Cu₆Si₂O₇ (C2/m, monoclinic) by DFT-r2SCAN => average first-shell bond length around the Cu site 2.066 Å